* NaCl-type hafnium monocarbide, zirconium atom occupying a hafnium lattice site, sublattice concentration 1/16: DFT-LDA (remark: doubtful: it includes the strain energy of another functional's geometry) substitution energy 0.20 eV
* CdHg3Se2Te2 (space group Cmm2), bismuth atom occupying a tellurium lattice site, sublattice concentration 1/8: DFT (PBE) (remark: doubtful) substitution energy 1.26 eV
* BaGe (barium monogermanide) (space group Cmcm), calcium atom occupying a barium lattice site, sublattice concentration 1/16: PET-MAD-S 1.6 (machine-learned potential) substitution energy 0.23 eV
* MoWSe4 (space group P-6m2), S substituting for Se (next to 3 W), 1 in 16: PBE+D3(BJ) substitution energy -0.59 eV
* yttrium scandium aluminum nitride (YScAlN3) (space group P1), zirconium atom occupying a scandium lattice site (site 2 of 2), sublattice concentration 1/4: DFT (PBEsol) (remark: doubtful: it relaxed to a cell whose proportions differ from the given one's by over 8%) substitution energy 0.11 eV
* Al2S3 (aluminium sulphide) (space group Cc), chlorine atom occupying a sulfur lattice site (site 3 of 3), sublattice concentration 1/18: PET-OMat-S (machine-learned potential) substitution energy -0.10 eV
* Mo4S3Te5 (space group Pm), As substituting for S (site 1 of 3), 1 in 6: DFT-LDA (remark: doubtful: it includes the strain energy of another functional's geometry) substitution energy 1.87 eV
* WMo3S8 (space group Pmm2), Re substituting for Mo (site 3 of 3), 1 in 6: MACE-MPA-0+D3(BJ) (machine-learned potential) substitution energy 1.25 eV
* magnesium cadmium zinc oxide (Mg2CdZnO4) (space group Pmm2), boron atom occupying a zinc lattice site, sublattice concentration 1/4: r2SCAN+D4 (remark: doubtful: it includes the strain energy of another functional's geometry) substitution energy 1.08 eV
* wurtzite-stannite Cu2CdGeS4 (space group Pmn21), Te substituting for S (site 2 of 3), 1 in 16: PET-OMat-S (machine-learned potential) substitution energy 0.85 eV
* Mg2SnSiN4 (space group C2), Ga substituting for Si, 1 in 4: MACE-MPA-0+D3(BJ) (machine-learned potential) substitution energy 3.33 eV
* sodium magnesium arsenide (NaMgAs) (space group P4/nmm), sulfur atom occupying an arsenic lattice site, sublattice concentration 1/8: PET-OMAD-S (machine-learned potential) substitution energy -0.89 eV
* gallium aluminum phosphide (Ga3AlP4) (space group Amm2), lead atom occupying a gallium lattice site (site 2 of 2), sublattice concentration 1/12: DFT (PBE) substitution energy 2.23 eV
* Nb2CN (space group Imm2), O substituting for N, 1 in 8: r2SCAN meta-GGA substitution energy -2.19 eV
* Sn3SiGe4 (space group P-43m), Sb substituting for Si, 1 in 4: r2SCAN meta-GGA (remark: doubtful: it includes the strain energy of another functional's geometry) substitution energy 0.52 eV
* LiOH (anhydrous lithium hydroxide) (space group P4/nmm), manganese atom occupying a lithium lattice site, (001)-oriented, in-plane biaxial strain of -1%, 1 of 8 sites doped: SCAN (remark: doubtful: it includes the strain energy of another functional's geometry) substitution energy 3.72 eV
* cadmium dolomite (MgCdC2O6), gallium atom occupying a magnesium lattice site, sublattice concentration 1/4: PBE+D3 (remark: doubtful: it includes the strain energy of another functional's geometry) substitution energy 4.35 eV
* Ca2Be4As3P (space group P1), silicon atom occupying an arsenic lattice site (site 2 of 3), sublattice concentration 1/15: MACE-MPA-0 (machine-learned potential) substitution energy 1.62 eV
* pyrochlore lanthanum dititanate (space group Fd-3m), aluminum atom occupying a titanium lattice site, sublattice concentration 1/8: r2SCAN meta-GGA (remark: doubtful: it includes the strain energy of another functional's geometry) substitution energy 3.61 eV
* rock-salt vanadium monocarbide, scandium atom occupying a vanadium lattice site, sublattice concentration 1/16: DFT (PBEsol) substitution energy 0.35 eV
* hafnium zirconium titanium nitride (HfZrTi2N4) (space group I-4m2), molybdenum atom occupying a titanium lattice site (site 1 of 2), sublattice concentration 1/8: r2SCAN meta-GGA (remark: doubtful: it includes the strain energy of another functional's geometry) substitution energy 3.10 eV
* manganese aluminum oxide (MnAlO3) (space group P-1), fluorine atom occupying an oxygen lattice site (site 2 of 3), sublattice concentration 1/18: r2SCAN+rVV10 (remark: doubtful: it includes the strain energy of another functional's geometry) substitution energy -0.48 eV
* SiGe (space group P3m1), aluminum atom occupying a silicon lattice site, sublattice concentration 1/18: rSCAN (remark: doubtful: it includes the strain energy of another functional's geometry) substitution energy 0.31 eV
* Pt2SSe2Te (space group Pm), antimony atom occupying a tellurium lattice site, sublattice concentration 1/4: PBE+D3(BJ) substitution energy -0.09 eV